First-principles data

monoclinic ordered AgInS1.5Te0.5 in #5, As_Te, 20% As doping by HSE => cell parameter a 13.00 Å, b-axis length 6.001 Å, lattice constant c 6.100 Å, average distance from the impurity site to the 4 nearest atoms 2.628 Å, lattice volume change on a per-atom basis -1.070 %
orthorhombic ordered Mg0.2Cd0.2Zn0.6Te in #44 by MS2 => calculated bandgap 1.5 eV
hexagonal scandium zirconium oxide Sc2ZrO in #194 by SevenNet-l3i5 (machine-learned potential) (remark: doubtful: it relaxed to a cell whose proportions differ from the given one's by over 8%) => C44 27.41 GPa, ν_H 0.333, longitudinal sound speed in the polycrystalline material 5.305 km/s, polycrystalline transverse sound velocity 2.654 km/s, Debye temperature (elastic) 351.8 K
tetragonal Ca-Zn-Al compound CaZn4Al2 in #139 by GGA-PBEsol => DOS within ~0.2 eV of E_F 0.417 states/eV per atom